Calculated properties

We ran HSE06 on GeNb2Se6 [C2/m, No. 12] and found that its theoretical band gap is 0.00 eV.

We ran r2SCAN on Ni2TaB4 [Immm, No. 71] and found that its plasma frequency is 4.16 eV, its rms Fermi velocity is 3.88 ×10⁵ m/s, its resistivity times mean free path is 12.1 ×10⁻¹⁶ Ω m², its lowest plasma frequency is 2.74 eV, its highest plasma frequency is 5.11 eV and its resistivity times mean free path along best axis is 7.87 ×10⁻¹⁶ Ω m².